Calculated properties

NbWS4 in P-6m2, neutral W vacancy, 24-atom cell by LDA -> electronic density of states near the Fermi level (within about 0.4 eV) 0.681 states/eV per atom
Au in Im-3m, Mn substituting for Au, 1 in 32 by r²SCAN (remark: doubtful: it includes the strain energy of another functional's geometry) -> ΔE<sub>sub</sub> 2.68 eV